With r²SCAN, we obtain for ordered Ag2ZnIn0.5Ga0.5 (Cmmm, No. 65) (+0.75% axial strain in the [001] direction) a distance from Zn to its farthest first-shell neighbor of 2.981 Å and an average lateral strain of -0.280 %.
With r²SCAN, we obtain for Hf3Rh6Zn2Ga (Immm, No. 71) (at 10 GPa) a distance from Zn to its farthest first-shell neighbor of 2.666 Å and a relative volume change of -4.373 %.
Calculations on Cu2ZnSnSe3Te (Cm, No. 8) (-2.4% (001) biaxial strain) with r²SCAN yield a distance from Zn to its farthest first-shell neighbor of 2.616 Å and an out-of-plane strain ε_⊥ for the (001) orientation of 2.873 %.
Calculations on CsZnI3 (Cmc21, No. 36) (at 6 GPa) with r²SCAN yield a distance from Zn to its farthest first-shell neighbor of 2.574 Å and a relative volume change of -25.08 %.
With HSE06, we obtain for TlInZnSiTe4 (I222, No. 23) a distance from Zn to its farthest first-shell neighbor of 2.692 Å.
With r²SCAN, we obtain for SnZn4Se5 (Imm2, No. 44) (+1% (001) biaxial strain) a distance from Zn to its farthest first-shell neighbor of 2.611 Å and an out-of-plane strain ε_⊥ for the (001) orientation of -1.457 %.
With r²SCAN, we obtain for LaPd4Zn (Cmmm, No. 65) (-4.5% (100) biaxial strain) a distance from Zn to its farthest first-shell neighbor of 2.552 Å and an out-of-plane strain ε_⊥ for the (100) orientation of 5.622 %.
With HSE06, we obtain for HgZnCdSe3 (Cc, No. 9) (-2% axial strain in the [010] direction) a distance from Zn to its farthest first-shell neighbor of 2.496 Å and an average lateral strain of 0.658 %.
Calculations on Y6Zn3AlGa2 (Immm) (+1.2% uniaxial strain along [001]) with r²SCAN yield a distance from Zn to its farthest first-shell neighbor of 3.652 Å and an average lateral strain of -0.254 %.
Calculations on ordered Sr2.5Ca0.5Ag2Zn (C2/m, No. 12) (at 2 GPa) with r²SCAN yield a distance from Zn to its farthest first-shell neighbor of 3.285 Å and a relative volume change of -5.550 %.
With r²SCAN, we obtain for PdAuZn (Cm, No. 8) (-1.5% (001) biaxial strain) a distance from Zn to its farthest first-shell neighbor of 3.028 Å and an out-of-plane strain ε_⊥ for the (001) orientation of 1.827 %.
With r²SCAN, we obtain for SrCaY2Au4Zn4 (C2/m) (+2.4% biaxial strain in the (001) plane) a distance from Zn to its farthest first-shell neighbor of 2.642 Å and an out-of-plane strain ε_⊥ for the (001) orientation of -2.190 %.
With HSE06, we obtain for ordered ZnS0.4Se0.2Te0.4 (Cm, No. 8) (-1% (001) biaxial strain) a distance from Zn to its farthest first-shell neighbor of 2.644 Å and an out-of-plane strain ε_⊥ for the (001) orientation of 0.941 %.
With r²SCAN, we obtain for ordered Mg0.75Zn0.25O (Imm2, No. 44) (at 12 GPa) a distance from Zn to its farthest first-shell neighbor of 2.109 Å and a relative volume change of -6.865 %.
With HSE06, we obtain for ordered Zn0.5Hg0.5S (Pmn21, No. 31) a distance from Zn to its farthest first-shell neighbor of 2.441 Å.
Calculations on Mg2ZnO3 (Cc, No. 9) (+1.2% (001) biaxial strain) with r²SCAN yield a distance from Zn to its farthest first-shell neighbor of 1.996 Å and an out-of-plane strain ε_⊥ for the (001) orientation of -0.795 %.
Calculations on MgZn2In2Se6 (P1, No. 1) (-1% (100) biaxial strain) with HSE06 yield a distance from Zn to its farthest first-shell neighbor of 2.556 Å and an out-of-plane strain ε_⊥ for the (100) orientation of 0.813 %.
With r²SCAN, we obtain for CdZn2S3 (Cc) (at 8 GPa) a distance from Zn to its farthest first-shell neighbor of 2.281 Å and a relative volume change of -8.731 %.